Calculated properties

| Compound | Symmetry | Case | measured | Functional | Remark | Result |
|---|---|---|---|---|---|---|
| Au1 Ca2 N1 Pt1 | P4/mmm | C_{N}, 1 in 8 | - | PET-MAD-S 1.6 (machine-learned potential) | - | substitution energy E_sub 0.84 eV |
| Ag2 Hg1 S2 Se2 Sn1 | C2 | Au_{Ag}, 25% Au | - | evGW0@r2SCAN | - | calculated max. energy gap near EF 1.119 eV; calculated E_LUMO − E_HOMO 1.119 eV |
| yavapaiite-type BaHfP2O8 | - | - | - | LAK | - | conduction-band effective mass 0.74 mₑ |
| As1 Fe1 H1 Li1 O5 | P-1 | - | - | SCAN0 | not the ground state | calculated max. energy gap near EF 4.796 eV; calculated E_LUMO − E_HOMO 4.796 eV; highest spin moment of any atom 4.371 μ_B |
| InGaNb2O8 | P2 | - | - | SevenNet-0 (machine-learned potential) | - | K0 164 GPa |
| Co3 Ga2 Gd1 | P6/mmm | - | - | PBEsol+DMFT | - | largest screened d-shell local moment in the paramagnetic phase 0.499 μ_B; instantaneous d-shell moment (maximum over sites) 1.503 μ_B |
| Bi1 Y5 Zn2 | I4/mcm | neutral v_{Zn}, 32-atom cell | - | DFT (r2SCAN) | - | density of states within about 0.4 eV of the Fermi energy 0.854 states/eV per atom |
| Hf1 Se8 Ti2 V1 | - | I_{Se} (next to 1 Hf and 2 Ti) in a sheet, 1 in 16 | - | DFT (r2SCAN) | - | density of states within about 0.4 eV of the Fermi energy 0.268 states/eV per atom; spin polarization near EF 68.97 %; total magnetic moment per cell 3.384 μ_B; highest spin moment of any atom 1.632 μ_B |
| Co1 Ti4 Zn3 | P4/mmm | - | - | DFT (r2SCAN) | - | minimum optical phonon frequency ω_min at the Γ point (imaginary modes negative) 69.65 1/cm |
| Al3 As5 In4 P2 | Cm | Si_{P} (next to 4 In), 1 in 6 | - | DFT (r2SCAN) | - | cell parameter a 7.171 Å; cell parameter along the b axis 4.140 Å; length of lattice vector c 23.98 Å; average of the 4 shortest interatomic distances from the doping site 2.547 Å; relative variation of the volume per atom 0.277 % |
| Mo1 Se1 Te1 | P6_3mc | freestanding sheet, 2 layers | - | LDA (VWN) | - | calculated Eg^dir 0.791 eV |
| Ge1 Si3 | P-4m2 | (100) surface, 9.7 Å film, hydrogen-capped | - | hybrid DFT (HSE06) | - | slab thickness between the outermost non-H nuclei 7.770 Å; minimum pair distance r_min (H atoms omitted) 2.348 Å |
| Ca1 Ir2 Sn2 | P4/nmm | (110) surface, 6.5 Å film | - | DFT-PBEsol | - | γ_surf 1.18 J/m^2 |
| Mg5Zn3 | P63/mcm | Sn substituting for Mg (8-fold site), 1 in 20 | - | DFT (r2SCAN) | - | substitution energy E_sub 0.34 eV |
| Au2 Cu3 In1 | P-62m | - | - | DFT (r2SCAN) | - | heat of formation 0.00 eV per atom |
| Ca1 La2 Mg1 | P4mm | neutral O_{i}, 32-atom cell, from the pure elements | - | hybrid DFT (HSE06) | doubtful: it includes the strain energy of another functional's geometry | energy of formation -5.43 eV |
| Co12 Mo2 Ti1 W1 | P-6m2 | Pb_{Mo}, 1 in 6 | - | DFT (r2SCAN) | - | density of states within about 0.4 eV of the Fermi energy 0.897 states/eV per atom |
| 4H hexagonal Ag | - | (10-11) surface, 11.4 Å film | Ag (Fm-3m): work function 4.64 eV | MS-PBEl | - | WF 4.23 eV |
| In2Ga2BAs5 | Cm | (010) surface, 5.9 Å film | - | HSEsol | - | calculated band-gap energy 0.74 eV |
| Mg9LaY2 | C2/m | neutral Mg vacancy (site 1 of 3), 36-atom cell | - | DFT-PBEsol | - | density of states within about 0.4 eV of the Fermi energy 0.943 states/eV per atom |
| Pt5 S5 Se3 Te2 | P3m1 | Bi_{Se} (site 1 of 3), 1 in 9 | - | HSE06+D3(BJ) | - | density of states within about 0.4 eV of the Fermi energy 0.224 states/eV per atom |
| Au1 Cu3 Sn4 | P-3m1 | (10-10) surface, 7.2 Å film | - | DFT (r2SCAN) | doubtful | density of states within about 0.2 eV of the Fermi energy 0.502 states/eV per atom |
| Co2 Hf1 P2 | P-3m1 | (11-20) surface, 12.7 Å film | - | PBEsol+DMFT | - | largest screened d-shell local moment in the paramagnetic phase 0.418 μ_B; instantaneous d-shell moment (maximum over sites) 1.444 μ_B; quasiparticle mass renormalization 1.359 |
| As2 Ca1 Co4 | P4_2/mnm | (001) surface, 9.0 Å film | - | PBEsol+DMFT | - | largest screened d-shell local moment in the paramagnetic phase 1.096 μ_B; instantaneous d-shell moment (maximum over sites) 1.668 μ_B; quasiparticle mass renormalization 2.489 |